First-principles data

Experiment gives unstrained Nb2O5 (N, C2/m) a highest zone-centre phonon of 995 cm⁻¹ (298 K).
Task: estimate the r2SCAN+D3(BJ) result for Nb2O5 in C2/m (under uniaxial strain of +3% in the [001] direction) (remark: without LO-TO splitting).
Answer: maximum zone-center phonon frequency (no LO-TO splitting) 974 cm⁻¹

Task: estimate the SG4 result for SnPdLuLi in F-43m (remark: without LO-TO splitting).
Answer: maximum zone-center phonon frequency (no LO-TO splitting) 353 cm⁻¹

Q: What does PET-OMAD-S (machine-learned potential) give for Al4SiC4 in P63mc (+1.5% biaxial strain in the (0001) plane) (remark: without LO-TO splitting)?
A: The maximum zone-center phonon frequency (no LO-TO splitting) is 867 cm⁻¹.

Q: What does PBEsol give for ZrYTe in P4/nmm (remark: without LO-TO splitting)?
A: The maximum zone-center phonon frequency (no LO-TO splitting) is 248 cm⁻¹.

Q: What does r²SCAN give for In2LiNaTe4 in I-4 (shear strain of +1.5% between the [001] and [100] directions) (remark: without LO-TO splitting)?
A: The maximum zone-center phonon frequency (no LO-TO splitting) is 264 cm⁻¹.

Q: What does PBEsol give for CsKRbIrH6 in F-43m (remark: without LO-TO splitting)?
A: The maximum zone-center phonon frequency (no LO-TO splitting) is 2070 cm⁻¹.

Task: estimate the PBEsol result for Pb2Cd2SeTe3 in R3m (remark: without LO-TO splitting).
Answer: maximum zone-center phonon frequency (no LO-TO splitting) 170 cm⁻¹

Q: What does PBEsol give for AlOsMn in P4/nmm (under uniaxial strain of -1% in the [100] direction) (remark: without LO-TO splitting)?
A: The maximum zone-center phonon frequency (no LO-TO splitting) is 383 cm⁻¹.